Calculated properties

| Formula | Symmetry | System | Theory | Remark | Result |
|---|---|---|---|---|---|
| MnPt2Ni3 | Pmmm, orthorhombic | - | DFT (r2SCAN) | - | net moment 1.10 μB/atom |
| CuGaSnSe4 | I-4 | - | DFT-LDA | - | calculated smallest direct gap 0.443 eV |
| AuTaBr6 | R-3 | at 2 GPa | hybrid DFT (HSE06) | - | lattice constant a 6.505 Å; lattice constant c 17.94 Å; density 6.497 g/cm³; mean distance to the nearest neighbour 2.541 Å; shortest distance from Ta to its first shell of neighbours 2.502 Å; longest distance from Ta to its first shell of neighbours 2.502 Å |
| Mo8Ir | I4/mmm, tetragonal | - | DFT (PBEsol) | - | volume 15.3 Å³/atom |
| Li2AlGaTe4 | Pc, monoclinic | - | GAM | - | energy of formation -0.43 eV/atom |
| Mg3Zn3Se5Te | P3m1, trigonal | - | DFT (PBEsol) | - | elastic constant C33 91.29 GPa; elastic constant C44 15.44 GPa; Poisson's ratio (Hill average) 0.340; longitudinal speed of sound in a polycrystal 4.225 km/s; transverse speed of sound in a polycrystal 2.080 km/s; elastic Debye temperature 237.1 K |
| H2CdF4 | C2/m, monoclinic | at 2.5 GPa | TASK | - | mean electron mass 0.58 m_e |
| Mg2AuInS4 | I-42m | - | hybrid DFT (HSE06) | - | calculated smallest direct gap 2.200 eV; hole mass (harmonic mean over directions) 0.565 m_e |
| C2H6IP | Pbca | - | optB88-vdW | doubtful | mean electron mass 2.39 m_e |
| ditantalum pentoxide | Pbam, orthorhombic | -1% uniaxial strain along [100] | mBJ | - | mean electron mass 0.83 m_e |
| PtNiSi2 | Pm, monoclinic | - | DFT (r2SCAN) | - | lattice constant a 5.358 Å; lattice constant b 3.462 Å; lattice constant c 11.66 Å; density 9.520 g/cm³; mean distance to the nearest neighbour 2.331 Å; β of the conventional cell 90.15 ° |
| M-fergusonite lutetium orthoniobate | - | - | DFT (PBEsol) | - | calculated smallest direct gap 3.658 eV |
| MnFe4Pd4Ni | P4mm, tetragonal | - | WC | - | net moment 1.69 μB/atom |
| caesium hexafluoroaluminate | I4/mmm, tetragonal | - | SevenNet-l3i5+D3(BJ) (machine-learned potential) | - | energy of formation -3.20 eV/atom |
| CeIr3B | Pm-3m, cubic | - | DFT (PBEsol) | - | spin polarisation near the Fermi level 38.54 %; largest spin moment on one atom 0.167 μB |
| ErAsO4 | I41/a, tetragonal | - | hybrid DFT (HSE06) | - | hole mass (harmonic mean over directions) 1.817 m_e; largest spin moment on one atom 2.978 μB |
| MnAl2TiO6 | R3 | +1% biaxial strain in the (0001) plane | hybrid DFT (HSE06) | not the ground state | strain normal to the (0001) plane -0.656 % |
| Sr2CoPO6 | Fm-3m | - | DFT (r2SCAN) | - | largest spin moment on one atom 2.963 μB |
| Cs2ReF2I4 | I4/mmm, tetragonal | - | DFT (r2SCAN) | - | net moment 0.33 μB/atom |
| CoPtBr6 | C2/m, monoclinic | spins ferromagnetic | B1WC | - | largest spin moment on one atom 2.555 μB |
| copper aluminium ditelluride | P42/m, tetragonal | - | hybrid DFT (HSE06) | - | volume 34.4 Å³/atom |
| HfTi2PdNi3P4 | Pm, monoclinic | at 4 GPa | DFT (PBEsol) | - | volume 13.6 Å³/atom |
| PtCu5Al4 | P3m1 | -1.2% biaxial strain in the (0001) plane | DFT (r2SCAN) | - | volume 13.3 Å³/atom |
| C13P2 | R-3m | - | PET-MAD-S 1.6 (machine-learned potential) | - | lowest optical phonon at the zone centre (negative if imaginary) 333.0 cm⁻¹ |